Computed values

Si<sub>0.5</sub>Ge<sub>0.5</sub>(100)-(2×1) surface, each dimer atom capped by one Cl, etch step (*Si)SiCl3 + Cl(g) → *Si• + SiCl4(g) (Cl• breaking the last Si-Si back bond; once the site has reacted with 2 Cl2), at a site where one Si atom starts bonded to Cl at 2.05, Cl at 2.06, Cl at 2.06, Si at 2.46 Å, 1.22 nm² cell / transition-state theory on HSE06-D3(BJ)//r2SCAN+rVV10 with a CCSD(T) cluster correction (remark: this method missed its lab check on barriers; includes the strain of a crowded layer; one random arrangement of the alloy; semilocal DFT tends to lower or remove radicals' barriers) / log10(k/s⁻¹) from the adsorbed state at 25 °C 0.3 / log10(k/s⁻¹) from the adsorbed state at 250 °C 5.4 / log10(k/s⁻¹) from the adsorbed state at 600 °C 8.2
Ge(100)(2×1) with two Br atoms per dimer (one on each Ge), etch step (*Ge)2(*GeBr)GeBr + H2O(g) + H2O(g) → (*Ge)2(*GeBr)Ge(OH) + HBr(g) + H2O(g) (H2O replacing Br, with a second H2O as the proton's relay), 1.28 nm² cell / transition-state theory on r2SCAN+rVV10 (remark: this method missed its lab check on barriers; the products lie above the transition state; the saddle may be that of another motion) / log10(k/s⁻¹) for barrier crossing from the adsorbed state at 25 °C -5.6 / log10(k/s⁻¹) for barrier crossing from the adsorbed state at 250 °C 1.5 / log10(k/s⁻¹) for barrier crossing from the adsorbed state at 600 °C 5.2